Calculated properties

Formula	Space group	System	Functional	ΔE vs. competing-phase mixture (PBEsol) [meV per atom]
K-Au compound K3Au4	R-3m, rhombohedral	compare: mixture	PBEsol against the same mixture	8